DFT results

According to r2SCAN+rVV10, C12H12Cl2CoN2 (space group P-1) has a bulk modulus of 16 GPa.

At the r2SCAN meta-GGA level, PdVNb2 (space group P4/mmm) shows a bulk modulus of 189 GPa.

At the r2SCAN meta-GGA level, GaCu2ErSr2O7 (space group Ima2) shows a bulk modulus of 120 GPa.

At the r2SCAN meta-GGA level, Al2Zn9Sr3 (space group Immm) shows a bulk modulus of 41 GPa.

At the r2SCAN meta-GGA level, Ba4B2ON4 (space group Cmce) shows a bulk modulus of 59 GPa.

According to r2SCAN meta-GGA, La3Y12Sc (space group P4/mmm) has a bulk modulus of 37 GPa.

According to r2SCAN+U, Mo2La4O11 (space group P42/n) has a bulk modulus of 133 GPa.

At the r2SCAN meta-GGA level, W5V3 (space group P4/mmm) shows a bulk modulus of 274 GPa.

According to r2SCAN meta-GGA, Al3Pd2IrSc3 (space group P-62m) has a bulk modulus of 123 GPa.

At the r2SCAN meta-GGA level, RhNiTiGe (space group I-4m2) shows a bulk modulus of 200 GPa.

According to r2SCAN+rVV10, C14H4N2O8Pb2 (space group C2/c) has a bulk modulus of 25 GPa.

At the r2SCAN meta-GGA level, Ga3Cu (space group Immm) shows a bulk modulus of 79 GPa.